MS1 run on SrLiZn in P4/nmm finished: average DOS within approximately ±0.2 eV of the Fermi level = 0.782 states/eV per atom
SevenNet-l3i5 (machine-learned potential) run on Ni2CuAl4 in I4/mmm, #139 finished: volume = 14 Å³/atom
r2SCAN run on Sr2ScBiO6 in I4/m, #87 finished: calculated Eg = 2.6 eV
PBEsol run on Zn2GaAl in C2/m, #12, external pressure of 8 GPa finished: lowest q = 0 optical phonon frequency ν_opt (minus sign if imaginary) = 83.39 cm-1
r2SCAN run on TiMoAuAl in Pmmm, #47 finished: heat of formation = -0.4 eV atom⁻¹
MACE-MPA-0 (machine-learned potential) run on Ti2TaNbRu4 in P4/mmm, #123 finished: elastic constant C44 = 60.45 GPa, Poisson's ratio νH in the Hill approximation = 0.383, longitudinal acoustic velocity (polycrystalline average) = 5.167 km s⁻¹, transverse elastic wave velocity in the polycrystal = 2.252 km s⁻¹, Debye temperature derived from elastic moduli = 305.5 K
SG4 run on CdSnSb2 in I-42d, +2.4% biaxial strain in the (100) plane finished: volume = 35 Å³/atom
r2SCAN run on La3In2 in Immm, -3.6% biaxial strain in the (010) plane finished: length of lattice vector a = 5.136 angstrom, lattice constant b = 7.645 angstrom, c-axis lattice parameter = 7.833 angstrom, mass density = 6.979 g/cm3, mean NN distance = 3.134 angstrom, shortest In–neighbor distance in the first coordination shell = 2.982 angstrom